First-principles data

Crystal; Space group; Case; Method; Result
orthorhombic zinc silicon nitride; -; +1% biaxial strain in the (010) plane; PET-MAD-S 1.6 (machine-learned potential); average volume per atom 10.4 A^3/atom
La2PdZn; P4/mmm; -; PBE; formation energy -0.52 eV per atom
La4MgOS6; P63mc; -; HSEsol; theoretical direct band gap 3.850 eV
orthorhombic Zn3PBi; Pmm2, No. 25; +2.4% biaxial strain in the (001) plane; revTPSS; average volume per atom 21.5 A^3/atom
tetragonal Mn6AgZnN2; P4/mmm, No. 123; +3% uniaxial strain along [110], other dimensions held; LDA; magnetic moment per atom 0.92 μB per atom
CoCu; R-3m; +1.5% uniaxial strain along [11-20], other dimensions held; PBE; "mean density of states in a window of roughly ±0.2 eV centred on EF 0.948 states/eV per atom; avg. Fermi velocity vF 3.508 10⁵ m/s; spin polarization near EF -64.36 %; maximum site-projected spin moment 1.620 Bohr magnetons; strain energy Es 2.293 meV atom⁻¹; uniaxial stress (tension positive) 4.293 GPa"
InSe (indium monoselenide); -; 2D sheet, +1.5% biaxial strain in its plane; PW91; ionization potential (IP) 5.91 eV
monoclinic HfZrTi2O8; C2/m, No. 12; -1% biaxial strain in the (100) plane; PBEsol; "direction-averaged hole mass mh (harmonic mean) 2.180 mₑ; strain energy Es 2.313 meV atom⁻¹; mean biaxial stress (tension positive) -3.047 GPa"
CSi7; P3m1; -; GFN1-xTB (tight binding); average volume per atom 19.3 A^3/atom
trigonal Sb2Te2ClI; P3m1, No. 156; -; GW (G₀W₀@PBEsol); theoretical direct band gap 0.996 eV
tetragonal Zr2N2O; I4/mmm, No. 139; -; PBEsol; formation energy -2.23 eV per atom
orthorhombic RbTlCrF6; Imma, No. 74; -; r2SCAN; maximum site-projected spin moment 2.820 Bohr magnetons